Calculated properties

Calculations on a two-dimensional crystal of PbSb2Te4 (untwisted bilayer, Te over a subsurface Te site of the other layer) with HSEsol yield an ionization potential of 5.1 eV.